C2N4O4S3 (No. 15) by rVV10 → hole effective mass (harmonic mean over directions) 3.810 m0
AlN (Fm-3m), -0.75% uniaxial strain along [001] by WC → hole effective mass (harmonic mean over directions) 0.629 m0
CsOsF6 (R-3m), +1% uniaxial strain along [1-100], other dimensions held by OFR2 (remark: doubtful) → hole effective mass (harmonic mean over directions) 9.243 m0
C34H44 (No. 2), pressure: 3 GPa by HSE06+D3 (remark: doubtful) → hole effective mass (harmonic mean over directions) 4.133 m0
Sr2TeCl2 (No. 164), in the Ca2TeCl2 lattice by r²SCAN+rVV10 (remark: doubtful) → hole effective mass (harmonic mean over directions) 0.717 m0
ordered ZrS1.5Se0.5 (No. 6) by r²SCAN+D3(BJ) → hole effective mass (harmonic mean over directions) 0.745 m0
α-La2WO6, (001) plane strained biaxially by -1.5% by PBEsol (remark: doubtful) → hole effective mass (harmonic mean over directions) 2.233 m0
perovskite TlMnF3 by PBEsol (remark: doubtful) → hole effective mass (harmonic mean over directions) 2.881 m0